First-principles data

formula & space group & method & density of states within about 0.2 eV of the Fermi level [states/eV per atom] \\
\hline
MoTaTe$_{4}$ & P-6m2 & PBEsol & 0.557 \\